Simulation summary

Mn6ZnGaN2 (space group Fm-3m, #225) by r2SCAN → net magnetic moment μ 1.68 μB per atom
Fe3SSe2 (space group Cmcm, #63), in the unit cell of Cu3SSe2 by PBE → net magnetic moment μ 1.44 μB per atom
PtCo3GeS2 (space group R-3m) by LDA (VWN) → net magnetic moment μ 0.27 μB per atom
WC-type VC, (0001) plane strained biaxially by -1% by r2SCAN → net magnetic moment μ 0.40 μB per atom
WVSe2Te2 (space group P-6m2, #187) by PBE → net magnetic moment μ 0.14 μB per atom
EuCoSn3 (space group Cmmm, #65) by PBE+U → net magnetic moment μ 1.44 μB per atom
AgCrMo3O8 (space group Cm, #8) by PBE+U → net magnetic moment μ 0.69 μB per atom
Pb2HfRuO6 (space group P4/mmm, #123) by HSE06 → net magnetic moment μ 0.20 μB per atom